Crystal; Symmetry; System; Functional; Remark; Result
orthorhombic O; Cmme, #67; -; rVV10; doubtful: it relaxed to a cell whose proportions differ from the given one's by over 8%; minimum optical phonon frequency ω_min at the Γ point (imaginary modes negative) 108.9 cm⁻¹
HfZrCN; Pmm2; -; PET-OMat-S (machine-learned potential); -; minimum optical phonon frequency ω_min at the Γ point (imaginary modes negative) 136.2 cm⁻¹
orthorhombic intermetallic RuCu2; Immm, #71; -; MACE-MPA-0 (machine-learned potential); -; minimum optical phonon frequency ω_min at the Γ point (imaginary modes negative) 132.4 cm⁻¹
trigonal HfW4Se10 (hafnium tungsten selenide); P-3m1, #164; -; r2SCAN+rVV10; -; minimum optical phonon frequency ω_min at the Γ point (imaginary modes negative) 12.80 cm⁻¹
monoclinic Bi2FO4Tl; C2/m, #12; -; r2SCAN+D3(BJ); -; "minimum optical phonon frequency ω_min at the Γ point (imaginary modes negative) 52.20 cm⁻¹; orientationally averaged electronic relative permittivity εr,∞ 5.953; isotropically averaged refractive index n(λ → ∞) 2.440"
MgAgAs-type GePtTi; -; ε_biax = +3% in the (110) plane; GGA-PBEsol; -; "minimum optical phonon frequency ω_min at the Γ point (imaginary modes negative) 178.7 cm⁻¹; orientationally averaged electronic relative permittivity εr,∞ 20.23; isotropically averaged refractive index n(λ → ∞) 4.498"
BAlAs2; Pmm2; +3% biaxial strain in the (001) plane; HSE; -; minimum optical phonon frequency ω_min at the Γ point (imaginary modes negative) 82.40 cm⁻¹
trigonal In3GaAl2As6 (indium gallium aluminum arsenide); P3m1, #156; -; r²SCAN; -; minimum optical phonon frequency ω_min at the Γ point (imaginary modes negative) 31.95 cm⁻¹
Cu2SiO3; Cmc21; -0.8% biaxial strain in the (100) plane; PET-MAD-S 1.6+D3(BJ) (machine-learned potential); -; minimum optical phonon frequency ω_min at the Γ point (imaginary modes negative) 54.74 cm⁻¹
ZnSnSb2; I-42d; +0.75% biaxial strain in the (110) plane; GGA-PBEsol; -; minimum optical phonon frequency ω_min at the Γ point (imaginary modes negative) 44.33 cm⁻¹
SnSiO4; P2/c; -; r²SCAN; -; "minimum optical phonon frequency ω_min at the Γ point (imaginary modes negative) 160.1 cm⁻¹; mean κ_lat (T = 300 K) 20.94 W m-1 K-1; orientation-averaged phonon thermal conductivity at room temperature for isotopically pure material 21.65 W m-1 K-1"
rutile O2Sn; -; uniaxially strained by -0.8% along [110]; r²SCAN; -; minimum optical phonon frequency ω_min at the Γ point (imaginary modes negative) 114.8 cm⁻¹
ZrAuInSn; Pmmm; -; GGA-PBEsol; -; "minimum optical phonon frequency ω_min at the Γ point (imaginary modes negative) 61.76 cm⁻¹; λ 0.472; electron mean free path at room temperature 7.305 nm"
orthorhombic Li2SnO3 (lithium tin oxide); Cmmm, #65; -; LDA; -; minimum optical phonon frequency ω_min at the Γ point (imaginary modes negative) 211.1 cm⁻¹
tetragonal intermetallic BaMgGa3; I-4m2, #119; -; HSE; -; minimum optical phonon frequency ω_min at the Γ point (imaginary modes negative) 82.08 cm⁻¹
cubic intermetallic HfAuCu4; F-43m, #216; at 4 gigapascals; HSE; -; minimum optical phonon frequency ω_min at the Γ point (imaginary modes negative) 104.5 cm⁻¹
cubic intermetallic CaZnAgGa; F-43m, #216; -; PET-OMAD-S (machine-learned potential); -; minimum optical phonon frequency ω_min at the Γ point (imaginary modes negative) 88.28 cm⁻¹
monoclinic K3SSe3Ta; Cm, #8; -; HSE; -; minimum optical phonon frequency ω_min at the Γ point (imaginary modes negative) 43.78 cm⁻¹
tetragonal BeN2OPb3; P4/mmm, #123; -; r²SCAN; -; minimum optical phonon frequency ω_min at the Γ point (imaginary modes negative) -272.6 cm⁻¹
orthorhombic Ti2ZnGe3 (titanium zinc germanide); Amm2, #38; ε_biax = +1% in the (100) plane; GGA-PBEsol; -; minimum optical phonon frequency ω_min at the Γ point (imaginary modes negative) 88.06 cm⁻¹
ScTiCuGa; P4mm; -; HSE12; -; minimum optical phonon frequency ω_min at the Γ point (imaginary modes negative) 132.0 cm⁻¹
NiAs-type SeTi; P6_3/mmc, #194; +2% biaxial strain parallel to (11-20), zero out-of-plane strain; HISS; -; minimum optical phonon frequency ω_min at the Γ point (imaginary modes negative) 166.8 cm⁻¹
monoclinic AsIn4NPSb; Cm, #8; uniaxially strained by -0.75% along [010]; r²SCAN; -; minimum optical phonon frequency ω_min at the Γ point (imaginary modes negative) 40.58 cm⁻¹
cubic GeH6K2; Fm-3m, #225; -; MACE-MPA-0 (machine-learned potential); -; minimum optical phonon frequency ω_min at the Γ point (imaginary modes negative) 85.54 cm⁻¹